First-principles data

trigonal BiTa2Na3O9 [P-3m1]
functional: vdW-DF-C09
remark: doubtful: it includes the strain energy of another functional's geometry
ΔE_f: -2.25 eV/atom

CdMgSSe [Cm]
functional: r2SCAN+D3(BJ)-ATM
remark: doubtful: it includes the strain energy of another functional's geometry
ΔE_f: -1.19 eV/atom

tetragonal Au3Mo2Mg [P4/mmm]
functional: r²SCAN
ΔE_f: 0.06 eV/atom

monoclinic BiAl2PTe4 [P2/m]
functional: r²SCAN
ΔE_f: 0.03 eV/atom